When NO adsorbed on Ni/Si-terminated NiSi(111) is calculated with detailed balance with unit sticking on r2SCAN+rVV10//rev-vdW-DF2 (remark: the same calculation in rev-vdW-DF2 missed its lab check on binding energies), the log₁₀ of the desorption rate coefficient in s⁻¹ at 200 °C is -13.9, the log₁₀ of the desorption rate coefficient in s⁻¹ at 300 °C is -8.5 and the log₁₀ of the desorption rate coefficient in s⁻¹ at 400 °C is -4.7. When bis(ethylbenzene)molybdenum adsorbed on a full inhibitor layer of pyridine (bound by pyridine → C5H4N* + ½ H2; 4.7 per nm²) on clean (110) surface of tungsten (1.48 nm² cell) is calculated with optB88-vdW//r2SCAN+rVV10 (remark: not checked against measurements; a structure isn't fully relaxed), the E_ads of the molecule (negative = bound) is -0.95 eV. When the reaction Si2H6 → SiH2(SiH3)* + H* on amorphous Al2O3 with 7.2 OH per nm² (1.11 nm² cell, gas at 10 Pa) is calculated with transition-state theory on rev-vdW-DF2//r2SCAN+rVV10 (remark: this method missed its lab check on sticking probabilities; a lower path may exist; a product has no bond to the surface, and might desorb; includes a surface proton's move; one patch of a glass that a learned potential made; the product can fall back, so it assumes a further step that takes 1 s; the saddle may be that of another motion; the slab has a lower form; with estimated vibrations), the log10(net TOF / s⁻¹) at 150 °C, without competing reactions is -10.8, the log10(net TOF / s⁻¹) at 250 °C, without competing reactions is -11.2, the log10(net TOF / s⁻¹) at 350 °C, without competing reactions is -11.5 and the log10(net TOF / s⁻¹) at 450 °C, without competing reactions is -11.8. We ran r2SCAN + Boltzmann transport with a constant mean free path on tetragonal B2Ru5Ta3 (P4/mbm) (r2SCAN structure) (remark: this method missed its lab check; so anisotropic that a polycrystal's value can lie far from the mean) and found that its 295 K Hall concentration (unsigned, from the mean Hall coefficient) is 0.215 ×10²² cm⁻³. When cyclo[C(CH2CH3)CH2CH2CH2CH2]* → cyclo[C(CH2CH3)CH2CH2CH2CH]* + H* on Ir(211) is calculated with harmonic transition-state theory on RPBE//rev-vdW-DF2, the log10 of the rate constant of the forward reaction in s⁻¹ at 200 °C is 13.0, the log10 of the rate constant of the forward reaction in s⁻¹ at 300 °C is 13.1, the log10 of the rate constant of the forward reaction in s⁻¹ at 400 °C is 13.1 and the log10(k_rev/s⁻¹) at 300 °C, per site at unit coverages is 3.8. When the reaction [C5H7O2]* + MoO2Cl2 → Cl* + [C5H7O2]MoO2Cl* at a full inhibitor layer of acetylacetone (enol) (bound by Hacac + OH* → C5H7O2* + H2O; 3.0 per nm²), less one molecule per cell, on m-ZrO2(-111) hydroxylated with 4.5 bridging OH nm⁻² (1.33 nm² cell, gas at 10 Pa) is calculated with transition-state theory on optB88-vdW//r2SCAN+rVV10 (remark: not checked against measurements; the reference layer relaxed to a lower form; with estimated vibrations), the log10[k(400 °C)/s⁻¹] for the adsorbed precursor state reacting is 4.7. We ran r2SCAN meta-GGA on rock-salt AlN co-doped with 25 at.% Ca and 25 at.% Hf (cation basis) (stress-free, one quasi-random Al24Ca12Hf12N48 cell) (remark: not checked against measurements) and found that its a-axis lattice constant is 4.457 Å. When an O atom (bonded to 2 In and 1 Ga; 2.50 Å from the defect) at interstitial H (charge -1; as a hydroxyl; nearest metals Zn at 2.4 Å, Ga at 2.4 Å, Zn at 2.7 Å, In at 3.1 Å and In at 3.3 Å) in amorphous InGaZnO4 is calculated with r2SCAN meta-GGA (remark: not checked against measurements; a learned potential made the glass; metals trap two of the electrons, and in HSE06 such forms are almost never as stable as charge +1; includes a lasting rearrangement of the glass; without the cell's charged background, about 0.2 eV higher per unit of positive charge; with the core hole its sign may differ), the O 1s binding energy shift without final-state effects, relative to the O average in the defect-free film is -0.23 eV and the initial-state chemical shift of the O 1s XPS binding energy from the same atom's defect-free value is 0.13 eV. When a pair of neutral Ne and W atoms in vacuum (lowest electronic state found, relative to the separate atoms) is calculated with scalar-relativistic PBE0 (remark: not checked against measurements; lacks spin-orbit coupling, which matters here), the interatomic potential at 0.8 Å is 195.4 eV, the interatomic potential at 0.9 Å is 121.1 eV, the interatomic potential at 1 Å is 77.45 eV, the interatomic potential at 1.1 Å is 50.43 eV, the interatomic potential at 1.2 Å is 33.37 eV and the interatomic potential at 1.3 Å is 21.76 eV. We ran transition-state theory on rev-vdW-DF2//r2SCAN+rVV10 on the ligand transfer F* + AlCl(CH3)2 → CH3* + AlFCl(CH3), which hands CH3 to a top Zn atom (originally bonded to 4 F and 1 O) on fluorinated (10-10)-oriented wurtzite ZnO, fluorine areal density 11.9×10¹⁴ cm⁻² (1.34 nm² cell) (remark: r2SCAN+rVV10 missed its lab check on barriers; a higher saddle may lie on the way; a lower path may exist; the products lie above the transition state; the surface is metastable, as it has a lower form) and found that its lg(k/s⁻¹) at 150 °C, reactant already adsorbed is 0.7, its lg(k/s⁻¹) at 250 °C, reactant already adsorbed is 3.0 and its lg(k/s⁻¹) at 350 °C, reactant already adsorbed is 4.5. When the aqueous conversion of [WO2(C2H4O2)2(OH)2] (distorted octahedral, singlet, ligand bound by 2 carboxyl O, protonated at carboxyl O ×2) to [WO(C2H3O2)(C2H4O2)(OH)3] (octahedral, singlet, ligand bound by 2 carboxyl O, protonated at carboxyl O) (balanced by liquid water; ligand, in any protonation state: acetate) is calculated with ωB97M-V/SMD//B3LYP-D4 with no outer waters (remark: not checked against measurements), the change in standard Gibbs free energy at 25 °C is 11.3 kJ mol⁻¹. When SiMe3Cl adsorbed on GaN(0001), with OH on three in four of the top Ga atoms and H2O on the rest (coverage 0.95 per nm², reacted: split into SiC3H10O (with OH from the surface, unbound) and Cl (on Ga), 1 Si-Cl bond opened) is calculated with HSE06-D3//r2SCAN+rVV10 (remark: not checked against measurements; the slab has an unscreened polarization field; the surface is metastable, as it has a lower form; other products may be lower), the ΔE_ads, reactive, from the gas phase (exothermic < 0) is -1.43 eV.